Calculated properties

MgAuSe2O6 (space group P-1), neutral vacancy on the O sublattice (V_O) (2-fold site), periodic cell with 30 atoms; HSE06 (remark: doubtful: the average over energy may be far from the value at the Fermi level itself, and can even change the other way); N(E) within ~0.4 eV of EF 0.111 states/eV per atom
WVO4 (001) surface (space group P-421m), 11.1 Å slab; r2SCAN; surface energy σ 1.3 J/m^2